{"formula": "trigonal Sn3Ta2Te10", "sg": "P-3m1", "xc": "r²SCAN+rVV10", "volume [Å³ per atom]": 30.7}
{"formula": "tetragonal GaCuSiTe4", "sg": "I-4", "case": "using the CuInSiTe4 cell parameters", "xc": "MACE-MPA-0 (machine-learned potential)", "shear modulus (Hill average) [GPa]": 15.65, "Young's modulus (Hill average) [GPa]": 37.57, "elastic constant C11 [GPa]": 33.98, "elastic constant C12 [GPa]": 8.94, "elastic constant C13 [GPa]": 16.46, "elastic constant C33 [GPa]": 39.18}
{"formula": "trigonal Ga2Pt2ScIn", "sg": "P-3m1", "xc": "r²SCAN-L", "volume [Å³ per atom]": 17.6}
{"formula": "orthorhombic VMgO3", "sg": "Cmcm", "case": "(010) biaxial strain, ε = -3%", "xc": "rSCAN", "largest spin moment on one atom [μB]": 1.016, "median energy of the optical transitions [eV]": 7.330}